Calculated properties

* V5TaC3 [C2/m]: r²SCAN volume per atom 11.6 Å³ per atom
* Ga11Cd3Ag3Te20 [R3], light: sun, lifetime: 1, gap: HSE06, bands: semilocal: AMSET (on r2SCAN's bands) μ_n in the cell 11.8 cm²/Vs, μ_p in the cell 21.8 cm²/Vs